r²SCAN run on Er2AlSi3 [Pnma] finished: mass that the first step takes up as Mg = 3.3 %
r²SCAN run on LiNi4Cd8 [I4/mmm] finished: mass that the first step takes up as Mg = 2.5 %
r²SCAN+rVV10 run on MgNi2O3 [Immm] finished: mass that the first step takes up as Mg = 16.0 %
r²SCAN run on Dy2FeGa6 [Fm-3m] finished: mass that the first step takes up as Mg = 1.4 %
r²SCAN run on Lu3Rh2In3 [P-62m] finished: mass that the first step takes up as Mg = 15.3 %
r²SCAN run on EuTiO3 [Pm-3m] finished: mass that the first step takes up as Mg = 4.9 %
r²SCAN run on La2Ga6Al [Amm2] finished: mass that the first step takes up as Mg = 1.5 %
r²SCAN run on Sc6Co2Si [P-62m] finished: mass that the first step takes up as Mg = 5.8 %